When N dopant on the O site at the 180° (010) domain wall in orthorhombic Pca2_1 HfO2 (with the tetragonal pattern kept and the polar layers in register, at +1% biaxial strain across the polar axis, charge -1, defect at (0.25, 0.75, 0.25) of the non-polar parent's cell, 3-fold O site, one defect per 53 Å² of wall, wall moving with oxygen staying in its cation tetrahedron) is calculated with PBEsol on r2SCAN+rVV10 geometries (remark: not checked against measurements), the DW migration barrier, defect-free, same wall area is 0.288 eV.